First-principles data

With PBEsol, we obtain for CoPd2Re (space group I4/mmm) a lowest optical-branch frequency at the BZ center (negative for an imaginary mode) of 30.95 cm⁻¹.
Calculations on Y2TiMoCSi2 (space group Cm) (Cm order with 100% unlike pairs) with HSE06 yield a theoretical bandgap energy of 0.00 eV.
Calculations on FeNb8 (space group Fmmm) (at 8 GPa) with PBEsol yield a density of states N(E) averaged over approximately E_F ± 0.2 eV of 0.915 states/eV per atom.
Calculations on Ta5Ti2 (space group R-3m) with MACE-MPA-0 (machine-learned potential) yield a V/N of 17.9 A^3/atom.
With SevenNet-l3i5 (machine-learned potential), we obtain for C5MoNbSi3 (space group P3m1) (remark: without LO-TO splitting) a highest phonon wavenumber at q = 0 (without LO–TO splitting) of 864 cm⁻¹.
Calculations on Mg3O8V2 (space group R-3m) with HSE06 yield a ΔH_f of -2.58 eV atom⁻¹.
Calculations on TiSnPtTe6 (space group Cm) with r2SCAN yield a V/N of 30.9 A^3/atom.
Calculations on PdTe (space group Fm-3m) with PBEsol (remark: without LO-TO splitting) yield a highest phonon wavenumber at q = 0 (without LO–TO splitting) of 146 cm⁻¹.